Computed values

VIr3 in Pm-3m by PBE (remark: doubtful: it includes the strain energy of another functional's geometry) → enthalpy of formation -0.48 eV per atom
Ba<sub>3</sub>GeO<sub>5</sub> in I4/mcm by LDA (remark: doubtful: it includes the strain energy of another functional's geometry) → enthalpy of formation -2.80 eV per atom
Bi<sub>2</sub>InSbTeSe<sub>5</sub> in Cm by PET-OMat-S+D3(BJ) (machine-learned potential) → enthalpy of formation -0.35 eV per atom
Hf2ZrTi3H6 in Pm by revPBE (remark: doubtful: it includes the strain energy of another functional's geometry) → enthalpy of formation -0.29 eV per atom